When D019 Al₃Y (space group P6₃/mmc) is calculated with r²SCAN (remark: not checked against measurements), the ħ²ω_p² (Drude, E ∥ a) is 12.6 eV² and the square of the intraband plasma energy along the c axis is 32.7 eV². We ran harmonic transition-state theory on rev-vdW-DF2 on AlH(CH₃)₂* dissociation into AlH(CH₃)* and CH₃* on the Al/Rh-terminated RhAl(110) surface (remark: this method missed its lab check on barriers; only an estimate, as no saddle converged) and found that its log10 of the reactive uptake coefficient per gas-surface collision at T = 300 °C is 0.0. When the surface reaction Al(C₂H₅)₂* + ScBr₃* ⟶ Al(C₂H₅)₂Br* + ScBr₂* on the Al/Sc-terminated Al₃Sc(111) slab is calculated with r²SCAN+rVV10//rev-vdW-DF2 (remark: the same calculation in rev-vdW-DF2 missed its lab check), the Ea relative to separately adsorbed reactants is 1.33 eV. We ran LC-ωPBE-D3(BJ)/SMD//B3LYP-D4 on the aqueous cleavage of the Si-N bond of Si(CH3)3-NHSiH3 (a cluster model of SiCN) by water (3 further explicit waters, in pure water, direct path with no adduct) (remark: this method missed its lab check; ωB97M-V's Si-N barriers are far below those from measured etch rates) and found that its overall free-energy barrier ΔG‡ (25 °C, largest climb from the reactants or any earlier minimum) is 121.2 kJ/mol and its log10 of the Eyring rate constant per bond (s⁻¹) in pure water at 25 °C is -8.4. We ran B2GP-PLYP-D3(BJ)//ωB97X-D3(BJ) on gaseous GeCl2(NEtMe) (name: dichloro(ethylmethylamido)germanium) (remark: not checked against measurements) and found that its VIE is 8.28 eV, its VEA is 2.07 eV, its EA (adiabatic) is 2.97 eV and its anion vertical detachment energy is 3.84 eV. When an O atom (bonded to 3 In; 3.55 Å from the defect) at an O vacancy (charge 0; the missing O was bonded to 3 In; nearest metals In at 1.5 Å, In at 1.9 Å, In at 2.9 Å, In at 3.5 Å and In at 3.7 Å) in amorphous InGaZnO_x (In/Ga/Zn molar ratio 4/1/1) is calculated with r²SCAN (remark: such values missed their lab check; a learned potential made the glass; the structure isn't a minimum in HSE06), the ¹⁷O quadrupole coupling C_Q (eQV_zz/h) is 4.44 MHz and the quadrupole asymmetry parameter η is 0.37. When Hf substituting for one Cu atom in the first layer of the Cu(110) surface is calculated with rev-vdW-DF2 (remark: this method missed its lab check on pure metals), the formation energy of substitutional Hf on the Cu site (referenced to the elemental solids) is 0.48 eV and the energy change on moving the impurity to this site from an equivalent site 3.7 Å below the surface is 0.18 eV. When gaseous ScH2 (name: scandium dihydride) is calculated with ωB97M-V//ωB97X-D3(BJ) (remark: not checked against measurements; a ground state's spin is unsure), the adiabatic ionization energy (AIE) is 6.69 eV. We ran ωB97M-V//ωB97X-D3(BJ) on the gas-phase dissociative electron attachment e⁻ + ZnEt(OSiH3) → Zn(OSiH3) + C2H5⁻ (remark: not checked against measurements) and found that its 0 K thermochemical limit for the reaction is 3.27 eV. When Hᵢ–Cl_Se in 2H-WSe₂ (2H polytype, at the measured lattice, charge 0, atom: Cl with 2 W at 2.54 Å and 2 Se at 2.93 Å, part of the defect) is calculated with PBEsol ΔSCF on r²SCAN geometries (remark: such values missed their lab check, which had only other elements), the Cl 2p core-level shift with respect to Cl_Se in the +1 charge state is -1.95 eV. We ran B2GP-PLYP-D3(BJ)//ωB97X-D3(BJ) on the gas-phase electron-impact dissociative ionization Co(CO)(NO)(PF₃) + e⁻ → CO⁺ + Co(NO)(PF₃) + 2e⁻ (remark: not checked against measurements) and found that its 0 K thermochemical limit for the reaction is 15.62 eV. We ran ωB97M-V//ωB97X-D3(BJ) on the gas-phase dissociation InCl2(NEt2)⁻ → InCl2⁻ + NEt2 (remark: not checked against measurements) and found that its 0 K dissociation energy is 0.85 eV. When a pair of neutral Be and Ir atoms in vacuum (lowest-lying electronic state obtained) is calculated with scalar-relativistic r²SCAN, the energy gap between the two lowest electronic configurations found at 0.15 Å is 0.55 eV, the energy gap between the two lowest electronic configurations found at 0.2 Å is 0.66 eV, the energy gap between the two lowest electronic configurations found at 0.25 Å is 0.75 eV, the energy gap between the two lowest electronic configurations found at 0.3 Å is 0.93 eV and the energy gap between the two lowest electronic configurations found at 1.2 Å is 0.18 eV. When an O vacancy near the interface of amorphous Al₂O₃ on the (001) surface of bixbyite In₂O₃ (0.0 Å into the bixbyite In2O3 from interface 1, total charge +1, reaction: H in the O vacancy → the vacancy + H on a nearby anion) is calculated with HSE06 + transition-state theory with a kT/h prefactor (remark: one path at one site in one model; not checked against measurements), the lg(kf/s⁻¹), ZPE-corrected, at 125 °C is -11.1 and the lg(kf/s⁻¹), ZPE-corrected, at 400 °C is -1.0. We ran HSE06 on O vacancy in the vicinity of the a-InGaZn₄O₇/a-HfO₂ interface (6.6 Å from interface 2 in a-InGaZn₄O₇, coordinated by 1 Ga, 1 In and 2 Zn) (remark: one site in one model) and found that its net spin moment, q = +2 is 0.00 μB and its minimum Zn-In distance across the vacancy (q = +2) is 3.52 Å. When interstitial Mg in 3C-SiC (space group F-43m) (charge +2, no free-carrier scattering) is calculated with HSE06 (partly with r²SCAN force constants) + T-matrix and Boltzmann transport (remark: the same calculation in r2SCAN missed its lab check on dopants that give free carriers; the defect's scattering is probably a little low; may not be converged in the phonon mesh), the threshold defect concentration (10% decrease in lattice thermal conductivity κ_lat, 300 K) is 6.6e+18 cm^-3 and the threshold defect concentration (50% decrease in lattice thermal conductivity κ_lat, 300 K) is 1.3e+20 cm^-3. When the Al-substituted (Ni site) asymmetric 52.2° Σ75 (3 4̄ 0)/(2 1̄1 10) boundary in NiAl (CsCl type) (energetically preferred among the arrangements tried, N_antisite/A = 1.63 nm⁻²) is calculated with LAK + Landauer transport (remark: the same calculation in r2SCAN missed its lab check on pure metals' clean boundaries; a lower structure may exist; may not be converged), the resistance-area product is 0.765 fΩ m², the average reflection probability R for electrons incident from the (3 4̄ 0) grain is 43.8 %, the average reflection probability R for electrons incident from the (2 1̄1 10) grain is 44.4 % and the G/A (Landauer) is 0.5758 ×10¹⁵ S/m². When the (111) CTB in cubic Rh (space group Fm3̄m) (biaxially stretched by 2% in the plane) is calculated with RPBE on r²SCAN geometries (remark: not checked against measurements), the fault energy per unit area is 73.7 mJ/m². When the 16-cation-layer free-standing (210) slab of NaCl-type MgO (Fm-3m) (2×1 lateral supercell (A = 39 Å²), top and bottom surfaces each carrying 4 H₂O) is calculated with one-shot HSE06 on r²SCAN+rVV10 orbitals and geometries (remark: not checked against measurements; sensitive to the arrangement of H), the change in ionization potential relative to the bare film (from the bulk VBM, averaged over both surfaces) is -1.48 eV. When La/Nb co-doped tetragonal HfO₂ (P42/nmc) with 6.25% La and 6.25% Nb on the cation sites (zero stress, one Hf₂₈La₂Nb₂O₆₄ special quasirandom structure (SQS)) is calculated with PBEsol (remark: the same calculation in r2SCAN+rVV10 missed its lab check; the tetragonal cell is distorted, and is tetragonal only on average), the energy above the polar orthorhombic phase (Pca2_1) is 34.8 meV per formula unit. We ran ωB97X-D3(BJ) on the gas-phase reaction CH3C(O)OH + Si(O)(OSiH3)3 → CH2C(O)OH + Si(OH)(OSiH3)3 (second reactant: a molecular model of a non-bridging oxygen, which is an Si-O radical; surface modeled: silica) and found that its change in entropy from reactants to products at 298 K and 1 bar is -13.0 J/(mol K) and its vibrational zero-point term in ΔrH is -4.2 kJ/mol. When an In atom (bonded to 4 O at 1.99 to 2.05 Å) in amorphous InGaZnO_x (In/Ga/Zn molar ratio 3/1/2) (quenched sample no. 5, free of defects) is calculated with r²SCAN (remark: such values missed their lab check, which had only other elements; a learned potential made the glass), the indium-115 quadrupolar coupling C_Q is 146 MHz and the quadrupole asymmetry parameter η is 0.83. When the aqueous Si-Si cleavage reaction between H₃PO₄ and the Si(SiH₃)F₂-SiH₃ cluster model of silicon (extra explicit waters: 3, etchant: 1 M, mechanism: associative) is calculated with ωB97M-V/C-PCM//B3LYP-D4 (remark: this method missed its lab check), the overall free-energy barrier ΔG‡ (25 °C, largest climb from the reactants or any earlier minimum) is 103.1 kJ/mol and the log10 of the Eyring rate constant per bond (s⁻¹) at 25 °C and 1 M etchant is -5.3. When the gas-phase DEA reaction FeI(CO) + e⁻ → Fe(CO)⁻ + I is calculated with r²SCAN-D4//ωB97X-D3(BJ) (remark: not checked against measurements), the 0 K thermochemical limit for the reaction is 2.75 eV. When aqueous-phase [B(C₃H₂O₄)(OH)₂]− (tetrahedral, singlet, ligand bound by 2 carboxyl O; ligand, in any protonation state: malonate) is calculated with ωB97M-V/SMD//B3LYP-D4 with no outer waters, the E_HOMO is -10.155 eV, the LUMO eigenvalue (state may have diffuse character) is 0.773 eV, the continuum-model energy of solvation is -254.2 kJ/mol and the electric dipole moment μ (centre-of-mass origin) is 1.88 D. When the gas-phase dissociative ionization e⁻ + CoH(CO)3 → Co(CO)3⁺ + H + 2 e⁻ is calculated with ωB97M-V//ωB97X-D3(BJ) (remark: not checked against measurements; unsure, as CCSD(T) disagrees), the 0 K thermochemical limit for the reaction is 9.08 eV. When the cleavage of the Si–O bond by NH₃ in water for the SiF₃-OSiH₃ cluster model of SiO₂ (extra explicit waters: 3, etchant: 1 M, mechanism: associative) is calculated with r²SCAN-D4/SMD//B3LYP-D4 (remark: this method missed its lab check), the Gibbs free energy barrier at 25 °C (largest rise from the reactants or any preceding minimum, including off-path minima) is 79.9 kJ/mol and the log10 of the Eyring rate constant per bond (s⁻¹) at 25 °C and 1 M etchant is -1.2. When an O atom (of a hydroxyl; neighbours In at 2.13 Å (which has 6 O), In at 2.16 Å (5 O), Ga at 2.28 Å (6 O); H at 0.985 Å; 0.99 Å from the defect) at interstitial H (charge +1; as a hydroxyl; nearest metals In at 2.6 Å, Ga at 2.8 Å, In at 2.8 Å, Ga at 3.0 Å and Ga at 3.0 Å) in In-Ga-O in the amorphous phase (In:Ga at. ratio 1:1) is calculated with r²SCAN with half a core hole (remark: such values missed their lab check; a learned potential made the glass), the change in oxygen K-edge X-ray absorption onset energy from that of the same atom without the defect is 1.90 eV and the centre-of-gravity shift of the O K-edge absorption spectrum with respect to the same atom in the defect-free cell is 1.15 eV. When V_O–V_Hf in o-HfO₂ (space group Pca2₁) (charge -3, spin 1/2, on the O site with 3 Hf at a mean 2.10 Å, about C1 symmetry, nucleus: Hf with 7 O at 2.04 to 2.27 Å, 3.52 Å from the atom with the most spin) is calculated with DD-PBE0 on HSE06 geometries (remark: hardly checked against measurements for such a metal; the electron may be partly the host's own; the orbital term is left out, and may be large; the isotropic part lacks core polarization), the ¹⁷⁷Hf Fermi contact hyperfine interaction is 28.7 MHz and the b(¹⁷⁷Hf) in A∥ = a + 2b is 0.70 MHz. When an isolated pair of neutral Nb and W atoms (lowest electronic state found, relative to the separate atoms) is calculated with scalar-relativistic r²SCAN (remark: not checked against measurements), the interaction energy at a separation of 0.35 Å is 10177.8 eV, the interaction energy at a separation of 0.4 Å is 6980.3 eV, the interaction energy at a separation of 0.45 Å is 4892.5 eV, the interaction energy at a separation of 0.5 Å is 3445.6 eV, the interaction energy at a separation of 0.6 Å is 1814.9 eV and the interaction energy at a separation of 0.7 Å is 1032.9 eV. When one Xe atom on free-standing graphene with a six-atom hole (one ring) whose 6 rim atoms are replaced by O is calculated with rev-vdW-DF2 on r²SCAN+rVV10 geometries (remark: r2SCAN+rVV10 missed its lab check on the few such cases measured), the physisorption energy (negative if bound) is -0.172 eV. When the reaction H* + H* → H2(g) (recombinative desorption) at two neighbouring rebonded atoms at a step's foot (Si-H and Si-H) on otherwise Cl-terminated Si(001)-(2×1) with rebonded SB steps (4.73 nm² simulation cell) is calculated with rev-vdW-DF2//r²SCAN+rVV10 (remark: not checked against measurements), the net reaction energy to the desorbed, separated products is 2.28 eV, the pre-desorption reaction energy (to adsorbed products) is 2.19 eV and the ΔE_des of the gaseous product is 0.09 eV.